Within DFT-LDA, Au4Ag2Li2Cd (C2/m) (remark: doubtful: it includes the strain energy of another functional's geometry) is found to have an enthalpy of mixing ΔH_mix from the C2/m end members Au₄Ag₂Li₃ and Au₄Ag₂Cd₃ of -10.22 meV per atom.